Simulation summary

Q: What does r2SCAN+SOC give for Mg2Zn4S5Te [P3, #143]?
A: The ΔEf is -1.1 eV per atom.